Computed values

compound	system	theory	remark	result
Si(111) with a full monolayer of atomic H in atop positions	ordered monolayer of the alkyne C8H6 (Si-H* + R-C≡CH → Si-CH=CHR*, R = phenyl), surface density 5.21 molecules per nm², 2 in each cell	rev-vdW-DF2	this kind of calculation missed its lab check; such tilts were far too large	mean tilt angle θ of the tails relative to the surface normal 12 °
amorphous SiO2 with 4.1 OH per 100 Å² of surface	reaction W(CO)6 → W(CO)5* + CO at a full inhibitor layer of (dimethylamino)trimethylsilane (bound by SiMe3(NMe2) + H* → SiC3H9* + C2H7N; 2.8 per nm²), in-plane cell area 1.45 nm², pressure of the gas 10 Pa	transition-state theory on optB88-vdW//r2SCAN+rVV10	not checked against measurements; an unconfirmed saddle; one patch of a glass that a learned potential made; the slab has a lower form; with estimated vibrations	Arrhenius parameter Ea for the rate constant from the adsorbed state at 250 °C 2.09 eV; log10 of the first-order rate constant for reaction of the adsorbed species, in s⁻¹, at 250 °C -8.1; log kb (base 10, backward reaction, s⁻¹) at 250 °C 8.2; log10 of the probability of reaction per gas-surface collision at 250 °C -18.6
β-Si3N4(0001) with NH2 and NH coverages of 6.0 and 6.0 nm⁻²	band of the bend of NH bonded to two Si (the higher in wavenumber of 2 such; one mode per cell) at the reacting site before the step N-H* + SiMe3Cl → N-SiMe2Cl* + CH4, in-plane cell area of 1.5 nm²	PBEsol	not checked against measurements; rough, from few k-points	sum of the two in-plane components of the infrared intensity per cell 190 km/mol
bare (100) face of copper	reaction Hf(NEtMe)4 → C12H31HfN4* + H* (by C-H scission; Hf(NEtMe)4 = tetrakis(ethylmethylamido)hafnium), A = 1.01 nm² per cell	optB88-vdW//r2SCAN+rVV10	r2SCAN+rVV10 missed its lab check on barriers; crowded by its periodic images	ETS − EIS, with the adsorbed state as initial state (IS) 1.08 eV; TS energy relative to separated reactants -0.74 eV